Simulation summary

crystal & theory & result \\
\hline
W2B(101) grown on rhombohedral GeTe(11-20) & r²SCAN+rVV10 & shortest film–substrate distance 2.18 Å; dipole-induced potential shift at the interface -0.0849 eV \\
Nb3Pt(100) grown on Sc4C3(100) & r²SCAN+rVV10 & shortest film–substrate distance 2.11 Å \\
PtCoO2(0001) grown on AlN(11-20) & r²SCAN+rVV10 & shortest film–substrate distance 2.09 Å; dipole-induced potential shift at the interface 0.208 eV \\
Cu(100) grown on LaSF(001) & r²SCAN+rVV10 & shortest film–substrate distance 2.36 Å; dipole-induced potential shift at the interface 0.101 eV \\
NbSb2(20-1) grown on InS(010) & r²SCAN+rVV10 & shortest film–substrate distance 2.48 Å; dipole-induced potential shift at the interface -0.952 eV \\
LaRh(010) grown on RbCaF3(100) & r²SCAN+rVV10 & shortest film–substrate distance 2.58 Å; dipole-induced potential shift at the interface 1.99 eV \\
Fd-3m Co3O4(111) on Cmc21 Si2N2O(100) & r²SCAN+rVV10 & shortest film–substrate distance 1.91 Å \\
MgRh2O4(100) grown on InP(100), lattice match 2 & r²SCAN+rVV10 & shortest film–substrate distance 1.65 Å; dipole-induced potential shift at the interface -0.0730 eV \\